{"compound": "α-cristobalite SiO2(101) surface with 4.9 single silanol groups per nm²", "system": "band of the symmetric Hf-O stretch of O bonded to C and Hf (mixed with the O-C stretch of CH3 bonded to O; one mode per cell) at the reacting site after the step O-Hf(OMe)3* + H2O → O-Hf(OH)(OMe)2* + MeOH (earlier: Hf(OMe)4 monomer binds at O-H and loses OMe as MeOH), 1.6 nm² cell", "method": "rev-vdW-DF2", "remark": "the product may have lower forms", "average length of the stretching bonds [Å]": 1.914}